Computed values

According to HSE06 on r2SCAN geometries, an O atom (bonded to 2 In and 2 Zn; 3.09 Å from the defect) at an O vacancy (charge 0; the missing O was bonded to 2 In and 1 Ga; nearest metals Ga at 1.5 Å, In at 1.8 Å, In at 2.4 Å, Zn at 3.2 Å and Zn at 3.2 Å) in amorphous InGaZnO4 generated with a cooling rate of 3 K/ps (remark: such values missed their lab check; a learned potential made the glass) has a ¹⁷O quadrupole coupling C_Q (eQV_zz/h) of 2.68 MHz.